W3S5Te (space group Cm), two-dimensional crystal, layer number N = 1 by PBE+D3(BJ) (remark: doubtful) -> electron effective mass 0.73 m_e
InAl3As2Sb2 (space group Pm) by DFT (LDA) -> electron effective mass 0.15 m_e
MgZnSe2 (space group R-3m) by r2SCAN+rVV10 -> electron effective mass 0.24 m_e
Mg2Cd3ZnO6 (space group C2/m) by DFT-PBE -> electron effective mass 0.18 m_e